First-principles data

compound  case  theory  remark  result
interstitial O near the interface of amorphous Al2O3 on monolayer MoS2  2.1 Å into the amorphous Al2O3 from interface 1, bonded to 1 Al + 1 O at charge +2, bonded to 2 Al + 1 H at charge -2  HSE06+D3(BJ)  one site in one model; the defect moves or rebonds away from this site  net spin moment (charge state -1) 1 μB; length of the O atom's shortest bond, to H (charge state -1) 0.983 Å; intrinsic atomic orbital (IAO) charge of the O atom (charge state -1) -0.81 e; largest Hirshfeld spin of one atom, on O (charge state -1) 0.65 μB
As-on-Ga substitution close to the Al2O3/In0.5Ga0.5As(110) heterointerface  9.1 Å into In0.5Ga0.5As from interface 2, lower (110) face of In0.5Ga0.5As against Al2O3, site bonded to 4 As  HSE06  one site in one model  net spin moment (charge state +1) 1 μB; length of the As atom's shortest bond, to As (charge state +1) 2.516 Å; intrinsic atomic orbital (IAO) charge of the As atom (charge state +1) 0.25 e; largest Hirshfeld spin of one atom, on As (charge state +1) 0.18 μB
an O vacancy with added F near the interface of SiO2 on Si0.75Ge0.25(110) strained to Si  0.3 Å into the amorphous SiO2 from interface 1  HSE06  one site in one model  net spin moment (charge state 0) 1 μB; length of the F atom's shortest bond, to Si (charge state 0) 1.594 Å; intrinsic atomic orbital (IAO) charge of the F atom (charge state 0) -0.54 e; largest Hirshfeld spin of one atom, on Si (charge state 0) 0.49 μB
a Si dangling bond (backed by two Si and one O) with Sb in place of the Si near the interface of Al2O3 on Si(001)  0.6 Å into the Si from interface 2, the lower (001) face of Si against Al2O3  HSE06  one site in one model  net spin moment (charge state -1) 1 μB; length of the Sb atom's shortest bond, to Si (charge state -1) 2.543 Å; intrinsic atomic orbital (IAO) charge of the Sb atom (charge state -1) 0.16 e; largest Hirshfeld spin of one atom, on Sb (charge state -1) 0.60 μB
Zn replacing Hf near the interface of an amorphous HfO2 layer on amorphous InGaZn4O7  at a depth of 1.0 Å in amorphous HfO2 from interface 2, 7-fold coordinated by O  HSE06  one site in one model  net spin moment (charge state 0) 0.00 μB; length of the Zn atom's shortest bond, to O (charge state 0) 1.989 Å; intrinsic atomic orbital (IAO) charge of the Zn atom (charge state 0) 1.52 e
carbon interstitial close to the amorphous Al2O3/amorphous InGaZn4O7 interface  located 1.8 Å inside the amorphous InGaZn4O7 layer from interface 1, coordinated by 3 O at charge +4 and by 1 O + 2 Zn at charge 0  HSE06  one site in one model; its depth differs with its charge  net spin moment (charge state +3) 1 μB; length of the C atom's shortest bond, to O (charge state +3) 1.326 Å; intrinsic atomic orbital (IAO) charge of the C atom (charge state +3) 0.42 e; largest Hirshfeld spin of one atom, on C (charge state +3) 0.43 μB
V_N–F complex near the Si3N4/polar GaN interface  interface 1, GaN (0001) (Ga face)/amorphous Si3N4, d = 3.4 Å into the Si3N4  HSE06  one site in one model  net spin moment (charge state 0) 0.00 μB; length of the F atom's shortest bond, to Si (charge state 0) 1.640 Å; intrinsic atomic orbital (IAO) charge of the F atom (charge state 0) -0.52 e
O vacancy with extra NH, near the a-Al2O3/a-InGaZnO4 interface  1.5 Å into the a-InGaZnO4 from interface 1  HSE06  one site in one model; the passivant doesn't stay bonded at the defect  net spin moment (charge state +4) 0.00 μB
In on As's site near the interface of HfO2 on In-terminated InAs(001)  5.0 Å into the InAs from interface 2, the lower cation-terminated (001) face of InAs against HfO2, at a site bonded to 4 In  HSE06  one site in one model  net spin moment (charge state +1) 1 μB; length of the In atom's shortest bond, to In (charge state +1) 2.744 Å; intrinsic atomic orbital (IAO) charge of the In atom (charge state +1) 0.00 e; largest Hirshfeld spin of one atom, on In (charge state +1) 0.26 μB
Al on Ga's site near the interface of Al2O3 on GaN(0001)  3.5 Å into the GaN from interface 1, the Ga face, (0001), of GaN against Al2O3, at a site bonded to 4 N  HSE06  one site in one model  net spin moment (charge state 0) 0.00 μB; length of the Al atom's shortest bond, to N (charge state 0) 1.894 Å; intrinsic atomic orbital (IAO) charge of the Al atom (charge state 0) 1.08 e
O vacancy near the interface of HfO2/SiO2 on the (110) surface of Si  0.3 Å on the SiO2 side of interface 2, the first interface of SiO2 with HfO2, site bonded to 1 Hf, 1 Si  HSE06  one site in one model  net spin moment (charge state +1) 1 μB; shortest distance across the vacancy, Si-Hf (charge state +1) 4.25 Å; largest Hirshfeld spin of one atom, on Hf (charge state +1) 0.37 μB
missing silicon atom with added H near the interface of amorphous SiO2 on amorphous InGaZnO4  1.8 Å into the a-SiO2 from interface 1  HSE06  one site in one model  net spin moment (charge state 0) 1 μB; length of the H atom's shortest bond, to O (charge state 0) 0.979 Å; intrinsic atomic orbital (IAO) charge of the H atom (charge state 0) 0.40 e; largest Hirshfeld spin of one atom, on O (charge state 0) 0.51 μB
near-interface H interstitial at coherently strained In0.5Ga0.5P on GaAs(001)  5.3 Å into In0.5Ga0.5P from interface 1, bonded to 1 P in charge state +1 and to 1 Ga in charge state -1  HSE06  one site in one model; its depth differs with its charge  net spin moment (charge state +1) 0.00 μB; length of the H atom's shortest bond, to P (charge state +1) 1.418 Å; intrinsic atomic orbital (IAO) charge of the H atom (charge state +1) -0.02 e
interstitial H near the interface of Al2O3 on Ge(001)  0.7 Å into the amorphous Al2O3 from interface 1, the upper (001) face of Ge against Al2O3, bonded to 1 O at charge +1, bonded to 1 O at charge -1  HSE06  one site in one model; its depth differs with its charge  net spin moment (charge state +1) 0.00 μB; length of the H atom's shortest bond, to O (charge state +1) 0.957 Å; intrinsic atomic orbital (IAO) charge of the H atom (charge state +1) 0.41 e
a Ga vacancy near the interface of Si3N4 on the polar faces of Al0.25Ga0.75N  3.9 Å into the Al0.25Ga0.75N from interface 2, the N face, (000-1), of Al0.25Ga0.75N against Si3N4, at a site bonded to 4 N  HSE06  one site in one model  net spin moment (charge state -1) 2 μB; shortest distance across the vacancy, N-N (charge state -1) 3.44 Å; largest Hirshfeld spin of one atom, on N (charge state -1) 0.74 μB
Ga on Si's site near the interface of SiO2 on the polar faces of GaN  3.5 Å into the amorphous SiO2 from interface 1, the Ga face, (0001), of GaN against SiO2, at a site bonded to 4 O  HSE06  one site in one model  net spin moment (charge state -1) 0.00 μB; length of the Ga atom's shortest bond, to O (charge state -1) 1.817 Å; intrinsic atomic orbital (IAO) charge of the Ga atom (charge state -1) 1.21 e
Ge dangling bond backed by Si_2Ge, with added Cl, in the interface region of SiO2 on a strain-relaxed Si0.5Ge0.5(001) substrate  at a depth of 1.4 Å in the Si0.5Ge0.5 from interface 1  HSE06  one site in one model  net spin moment (charge state 0) 0.00 μB; length of the Cl atom's shortest bond, to Ge (charge state 0) 2.192 Å; intrinsic atomic orbital (IAO) charge of the Cl atom (charge state 0) -0.28 e
near-interfacial V_O defect with one N atom added, a-HfO2 on a-In3GaZn2O8  6.4 Å into the a-In3GaZn2O8 from interface 1  HSE06  one site in one model; the defect moves or rebonds away from this site; its depth differs with its charge  net spin moment (charge state +5) 0.00 μB; length of the N atom's shortest bond, to O (charge state +5) 1.210 Å; intrinsic atomic orbital (IAO) charge of the N atom (charge state +5) 0.30 e
Si_Ge point defect in unsupported puckered 2D GeS  -  HSE06  such sites, shapes and spins missed their lab check  net spin moment (charge +2) 0.0 μB; distance from the Si atom to its nearest neighbour, S (charge +2) 2.05 Å; Bader charge of the Si atom (charge +2) 2.39 e; net spin moment (charge +1) 1 μB; distance from the Si atom to its nearest neighbour, S (charge +1) 2.15 Å; Bader charge of the Si atom (charge +1) 1.96 e
Ge interstitial near the interface between HfO2/SiO2 and Si0.75Ge0.25(001) strained to Si  0.3 Å into the Si0.75Ge0.25 from interface 4, the lower (001) face of Si0.75Ge0.25 against SiO2, bonded to 3 Ge + 2 Si at charge +2, bonded to 1 Ge + 1 H + 1 Si at charge -1  HSE06  one site in one model; the defect moves or rebonds away from this site  net spin moment (charge state 0) 0.00 μB; length of the Ge atom's shortest bond, to Si (charge state 0) 2.296 Å; intrinsic atomic orbital (IAO) charge of the Ge atom (charge state 0) -0.06 e
Co_Mo with an adjacent Te vacancy in freestanding single-layer 2H-MoTe2  -  HSE06  may be a broken-symmetry spin state; such sites, shapes and spins missed their lab check  net spin moment (charge +2) 1 μB; net spin moment (charge 0) 3 μB; net spin moment (charge -1) 2 μB; net spin moment (charge -2) 1 μB
near-interface Hf_Si in the HfO2/Si(001) system  0.4 Å into amorphous HfO2 from interface 2, the lower Si(001) face against HfO2, site bonded to 2 O + 2 Si  HSE06  one site in one model  net spin moment (charge state -1) 1 μB; length of the Hf atom's shortest bond, to O (charge state -1) 1.855 Å; intrinsic atomic orbital (IAO) charge of the Hf atom (charge state -1) 1.07 e; largest Hirshfeld spin of one atom, on Hf (charge state -1) 0.43 μB
oxygen interstitial close to the amorphous HfO2/amorphous Al2O3 interface  d = 4.9 Å from interface 1 into a-Al2O3, first shell: 2 Al / 1 O (charge 0), 3 Al (charge -2)  HSE06  one site in one model; the defect moves or rebonds away from this site; its depth differs with its charge  net spin moment (charge state -2) 0.00 μB; length of the O atom's shortest bond, to Al (charge state -2) 1.766 Å; intrinsic atomic orbital (IAO) charge of the O atom (charge state -2) -0.91 e
near-interface V_Ga at Al2SiO5/GaN(0001)  4.1 Å deep in GaN from interface 2, the N-polar (000-1) face of GaN in contact with Al2SiO5, 4-fold N coordinated  HSE06  one site in one model  net spin moment (charge state +1) 4 μB; shortest distance across the vacancy, N-N (charge state +1) 3.49 Å; largest Hirshfeld spin of one atom, on N (charge state +1) 0.70 μB
N vacancy near the interface of SiO2 deposited on the polar faces of Al0.25Ga0.75N  3.9 Å into the Al0.25Ga0.75N from interface 1, the metal face, (0001), of Al0.25Ga0.75N against SiO2, at a site bonded to 2 Al + 2 Ga  HSE06  one site in one model  net spin moment (charge state -1) 0.00 μB; shortest distance across the vacancy, Al-Ga (charge state -1) 2.80 Å
V_O with 2 added H near the a-ZrO2/a-Al2O3 interface  0.1 Å into the a-Al2O3 from interface 1  HSE06  one site in one model; the passivant doesn't stay bonded at the defect; the defect moves or rebonds away from this site; its depth differs with its charge  net spin moment (charge state +4) 0.00 μB
As vacancy near the heterointerface of Al0.25Ga0.75As grown pseudomorphically on GaAs(001)  z = 7.8 Å into Al0.25Ga0.75As, with z = 0 at interface 2, site surrounded by 1 Al and 3 Ga nearest neighbours  HSE06  one site in one model  net spin moment (charge state +1) 0.00 μB; shortest distance across the vacancy, Al-Ga (charge state +1) 2.99 Å
V_Si near the interface of SiO2 on the 4H polytype of SiC, (11-20) face  site bonded to 3 C + 1 O, 4H-SiC region, 0.7 Å from interface 1  HSE06  one site in one model; the defect moves or rebonds away from this site; its rebonding leaves an atom further out short of a bond  net spin moment (charge state -1) 1 μB; shortest distance across the vacancy, C-C (charge state -1) 1.51 Å; largest Hirshfeld spin of one atom, on C (charge state -1) 0.46 μB
oxygen interstitial close to the amorphous HfO2/amorphous In2O3 interface  d = 1.4 Å from interface 1 into a-In2O3, first shell: 2 In / 1 O (charge +2), 4 In (charge -2)  HSE06  one site in one model; its depth differs with its charge  net spin moment (charge state +1) 1 μB; length of the O atom's shortest bond, to O (charge state +1) 1.302 Å; intrinsic atomic orbital (IAO) charge of the O atom (charge state +1) -0.14 e; largest Hirshfeld spin of one atom, on O (charge state +1) 0.49 μB
V_O–2H complex near the o-Hf0.5Zr0.5O2(100)/a-Al2O3 interface  0.0 Å into the a-Al2O3 from interface 1  HSE06  one site in one model  net spin moment (charge state 0) 0.00 μB
vanadium on W's site in free-standing monolayer WSi2N4  -  HSE06  such sites, shapes and spins missed their lab check  net spin moment (charge 0) 1 μB; distance from the V atom to its nearest neighbour, N (charge 0) 2.06 Å; Bader charge of the V atom (charge 0) 1.70 e; net spin moment (charge -1) 0.0 μB; distance from the V atom to its nearest neighbour, N (charge -1) 2.05 Å; Bader charge of the V atom (charge -1) 1.70 e
In_P near the Al2O3/In-terminated InP(001) interface  7.8 Å into the InP from interface 2, the lower cation-terminated (001) face of InP against Al2O3, at a site bonded to 4 In  HSE06  one site in one model  net spin moment (charge state +1) 3 μB; length of the In atom's shortest bond, to In (charge state +1) 2.852 Å; intrinsic atomic orbital (IAO) charge of the In atom (charge state +1) -0.03 e; largest Hirshfeld spin of one atom, on In (charge state +1) 0.85 μB